Calculated properties

TM run on KAt (space group Fm3̄m, cubic) finished: volume = 45.9 Å³ per atom
r²SCAN run on La₃B₄ (space group Immm, orthorhombic) finished: volume = 19.8 Å³ per atom
GGA-PBEsol run on RbAgCl3 (space group C2/c) finished: volume = 30.0 Å³ per atom
LDA run on RbF2 (space group I4/mmm) finished: volume = 16.8 Å³ per atom
GGA-PBEsol run on TiVO₄ (space group I4₁md, tetragonal) finished: volume = 10.0 Å³ per atom
GGA-PBEsol run on Rb₂LiCrI₆ (space group P3̄m1, trigonal) finished: volume = 36.9 Å³ per atom
r²SCAN run on Co₂AsPS₂ (space group Pm, monoclinic) finished: volume = 14.0 Å³ per atom
HSE06+D3 run on CdHgAsBr (space group Pmma) finished: volume = 31.6 Å³ per atom